HSE06 on r²SCAN geometries gives an O atom (bonded to 4 Zn; 3.89 Å from the defect) at interstitial H (charge -1; as H on metal; nearest metals Zn at 1.6 Å, Zn at 1.7 Å, Zn at 2.4 Å, Zn at 2.6 Å and Zn at 3.1 Å) in amorphous In-Zn oxide (In:Zn = 1:5) (remark: such values missed their lab check; a learned potential made the glass; usually not the lowest form at this charge) a ¹⁷O quadrupolar coupling constant C_Q of 2.99 MHz.